{"compound": "HfRh2Y2", "space_group": "#127", "system": "neutral V(Rh), supercell size: 30 atoms, reference: pure elements", "method": "DFT (PBEsol)", "energy of formation [eV]": 2.27}
{"compound": "CoIrO6Pb", "space_group": "#149", "system": "neutral V(O), supercell size: 27 atoms, reference: pure elements", "method": "DFT (PBEsol)", "remark": "doubtful", "energy of formation [eV]": 2.34}
{"compound": "Al2CuNiPt2", "space_group": "#160", "system": "neutral H(i), supercell size: 24 atoms, reference: pure elements", "method": "PET-OMat-S (machine-learned potential)", "energy of formation [eV]": 0.11}
{"compound": "AlMg2S8Ti3", "space_group": "#166", "system": "neutral Mg(Ti), supercell size: 28 atoms, reference: pure elements", "method": "r2SCAN meta-GGA", "energy of formation [eV]": 0.13}
{"compound": "Nb2SbTi", "space_group": "#131", "system": "neutral Ti(Nb), supercell size: 32 atoms, reference: pure elements", "method": "DFT (PBEsol)", "energy of formation [eV]": -0.15}
{"compound": "Hf3S3Se2Te", "space_group": "#156", "system": "neutral V(Hf) (next to 3 S), supercell size: 36 atoms, reference: pure elements", "method": "mBEEF", "remark": "doubtful: it includes the strain energy of another functional's geometry", "energy of formation [eV]": 4.39}
{"compound": "LaNi2ScSn2", "space_group": "#12", "system": "neutral V(Sc), supercell size: 24 atoms, reference: pure elements", "method": "r2SCAN meta-GGA", "energy of formation [eV]": 3.16}
{"compound": "HgPbTe4Zn2", "space_group": "#25", "system": "neutral Pb(i), supercell size: 32 atoms, reference: pure elements", "method": "r2SCAN meta-GGA", "energy of formation [eV]": 1.12}